{"formula": "cubic perovskite strontium hafnium oxide", "case": "pressurized to 4 GPa", "xc": "PBE", "remark": "without LO-TO splitting", "highest-frequency Γ mode without LO–TO splitting [cm-1]": 599}
{"formula": "Zn3Ga2O6", "sg": "No. 160", "xc": "LDA", "theoretical min. direct gap [eV]": 0.760}
{"formula": "TaSi5Ge6", "sg": "No. 115", "case": "pressurized to 2 GPa", "xc": "GFN1-xTB (tight binding)", "atomic volume [Å³/atom]": 22.3}
{"formula": "MgCdZnO3", "sg": "P21", "case": "+3% biaxial strain in the (001) plane", "xc": "mBJ", "theoretical min. direct gap [eV]": 2.760}
{"formula": "ScNbO4", "sg": "P-4m2", "case": "at 5 GPa", "xc": "PBE", "atomic volume [Å³/atom]": 10.5}
{"formula": "SnSi4CGe4", "sg": "No. 44", "xc": "vdW-DF-C09", "N(E) within ~0.2 eV of EF [states/eV per atom]": 0.101}
{"formula": "Sc2SeTe2", "case": "sheet, +3% uniaxial strain in its plane, at right angles to a shortest lattice vector", "xc": "optB88-vdW", "remark": "doubtful", "EA [eV]": 4.42}
{"formula": "HgBe3S2Se2", "sg": "Pmm2", "xc": "LDA", "remark": "doubtful", "hole effective mass mh* harmonically averaged over directions [m_0]": 0.630}